crystal, space group, theory, remark, incompressibility [GPa], experiment
Ti2NbRu3, Cmmm, PET-OMAD-S (machine-learned potential), -, 218, -
monoclinic In5GaAs6 (indium gallium arsenide), "Cm, #8", SevenNet-l3i5+D3(BJ) (machine-learned potential), -, 56, -
TaNb2WO8, P-1, PET-OMAD-S (machine-learned potential), -, 257, -
BaCaW2O8, I-4, PET-OMat-S (machine-learned potential), -, 61, -
Pt, Fm-3m, r²SCAN, -, 274, "bulk modulus = 276 GPa (fcc, 298 K, annealed)"
CoPdNi2, C2/m, EAM (force field), -, 159, -
tetragonal ordered Ta2.5Nb0.5B2, "P4/m, #83", PET-OMat-S (machine-learned potential), -, 257, -
orthorhombic ordered Al0.5In0.5Sb0.75As0.25, "Cmm2, #35", GGA-PBEsol, -, 51, -
tetragonal Mn-Ni compound MnNi4, "I4/mmm, #139", MEAM (force field), -, 175, -
tetragonal ordered GaP0.5Sb0.25As0.25, "I-4, #82", SevenNet-l3i5 (machine-learned potential), -, 62, -
monoclinic Ag-In-Sn compound Ag2InSn, "P2_1/m, #11", PET-OMat-S (machine-learned potential), doubtful: it relaxed to a cell whose proportions differ from the given one's by over 8%, 55, -
trigonal In6PSb5, "P-3m1, #164", GGA-PBE, -, 50, -
orthorhombic ordered Rb0.5Na0.5LiO, "Pmn2_1, #31", GGA-PBEsol, -, 26, -
cubic ordered Ta0.25Nb0.75, "Fm-3m, #225", GGA-PBEsol, -, 188, -
monoclinic ordered Sb2S1.5Se1.5, "P2_1/m, #11", PET-MAD-S 1.6+D3(BJ) (machine-learned potential), -, 24, -
monoclinic Fe-Ni-Au-Cu compound Fe2Ni2AuCu, "Pm, #6", PET-OMat-S (machine-learned potential), -, 155, -
monoclinic zinc metasilicate, "C2/m, #12", MACE-MPA-0 (machine-learned potential), -, 166, ZnSiO3 (clinopyroxene P21/c): bulk modulus = 68 GPa (high-pressure phase)
orthorhombic Pd-Ni-Sn compound Pd4Ni2Sn3, "Amm2, #38", MACE-MPA-0 (machine-learned potential), -, 134, -
Ga5Al3N3SbAs4, P3m1, SevenNet-0 (machine-learned potential), -, 65, -
rhombohedral indium fluoride, "R-3m, #166", GGA-PBEsol, -, 93, -
B2 LiMg, "Pm-3m, #221", DFT-LDA, -, 29, -
trigonal Sn5SiGe6, "P31m, #157", GFN1-xTB (tight binding), -, 68, -
HfSnGeSiO8, C2, MACE-MPA-0 (machine-learned potential), -, 13, -
monoclinic Pd3Sb4 (palladium antimonide), "C2/m, #12", SevenNet-0 (machine-learned potential), -, 84, -
HfGeSi4N8, R3m, PET-OMAD-S (machine-learned potential), -, 256, -
HgZnSeTe, R3m, Stillinger-Weber (force field), -, 53, -
rhombohedral PdCoOSe, "R3m, #160", MACE-MPA-0 (machine-learned potential), doubtful: it relaxed to a cell whose proportions differ from the given one's by over 8%, 85, -
rhombohedral Cs6OBr3Cl, "R-3c, #167", SevenNet-0 (machine-learned potential), -, 11, -
orthorhombic ordered W0.5Mo0.5SeTe, "Pmn2_1, #31", PET-OMat-S+D3(BJ) (machine-learned potential), -, 53, -
NaLiTaNbO6, R3, MACE-MPA-0+D3(BJ) (machine-learned potential), -, 116, -
monoclinic ordered Cd0.2Mg0.6Hg0.2S0.8Te0.1Se0.1, "Pm, #6", MACE-MPA-0 (machine-learned potential), -, 48, -
Ta2NbCo8Al, C2/m, MACE-MPA-0 (machine-learned potential), -, 231, -